Calculated properties

trigonal Sc2InN3 (space group P-3m1)
functional: PET-MAD-S 1.6+D3(BJ) (machine-learned potential)
mean phonon thermal conductivity κph at a temperature of 300 K: 15.63 W m⁻¹ K⁻¹
phonon thermal conductivity κph in the plane normal to c at room temperature: 16.64 W m⁻¹ K⁻¹
phonon thermal conductivity along the c-axis at room temperature: 13.63 W m⁻¹ K⁻¹
lattice thermal conductivity (κxx + κyy + κzz)/3 at room temperature with one isotope per element: 15.65 W m⁻¹ K⁻¹

Al6PAs5 (space group P-4m2), at 2 GPa
functional: PET-OMat-S (machine-learned potential)
mean phonon thermal conductivity κph at a temperature of 300 K: 46.70 W m⁻¹ K⁻¹
phonon thermal conductivity κph in the plane normal to c at room temperature: 51.17 W m⁻¹ K⁻¹
phonon thermal conductivity along the c-axis at room temperature: 37.75 W m⁻¹ K⁻¹
lattice thermal conductivity (κxx + κyy + κzz)/3 at room temperature with one isotope per element: 46.70 W m⁻¹ K⁻¹

GaAlB2N4 (space group Amm2), +0.8% biaxial strain in the (001) plane
functional: PET-OMAD-S (machine-learned potential)
mean phonon thermal conductivity κph at a temperature of 300 K: 58.46 W m⁻¹ K⁻¹
lattice thermal conductivity (κxx + κyy + κzz)/3 at room temperature with one isotope per element: 61.43 W m⁻¹ K⁻¹

rhombohedral ordered AlP0.75As0.25 (space group R3m), at a pressure of 2 GPa
functional: PET-OMAD-S+D3(BJ) (machine-learned potential)
mean phonon thermal conductivity κph at a temperature of 300 K: 37.71 W m⁻¹ K⁻¹
phonon thermal conductivity κph in the plane normal to c at room temperature: 45.05 W m⁻¹ K⁻¹
lattice thermal conductivity (κxx + κyy + κzz)/3 at room temperature with one isotope per element: 37.71 W m⁻¹ K⁻¹